Task: estimate the r2SCAN molecular dynamics result for the recoil ejection of C from the surface of bare 4H-SiC(11-20) (kick along the outward normal to the C atom, which has 4 C-Si bonds to the surface and lies 1.56 Å below the highest atom, 1.07 nm² cell at 0 K, one trajectory after a recoil of 17.77 eV).
Answer: kinetic energy of the C along the normal (at 3.26 fs) 15.01 eV, kinetic energy of the C along the normal (at 6.99 fs) 9.49 eV, kinetic energy of the C along the normal (at 11.15 fs) 6.13 eV, kinetic energy of the C along the normal (at 16.76 fs) 4.21 eV, kinetic energy of the C along the normal (at 23.16 fs) 3.54 eV and kinetic energy of the C along the normal (at 29.9 fs) 3.35 eV